Simulation summary

| formula | case | method | remark | shift on doping of the fourth-lowest level into which the conduction band edge splits [eV] | spectral weight of the fourth-lowest level into which the conduction band edge splits [%] |
|---|---|---|---|---|---|
| Cd-doped 4H-SiC (P6₃mc, 3.0×10²¹ cm⁻³, 6.25% of C sites substituted) | periodic supercell, dopant charge state q = 0, h site next to 4 Si, undoped r2SCAN cell parameters, site point group 3m, SOC not included | LAK on r²SCAN geometries | not checked against measurements; the structure may be peculiar to so small a cell; another form is close in energy, and other methods may prefer it; the conduction band edge is ill-defined | 0.427 | 18 |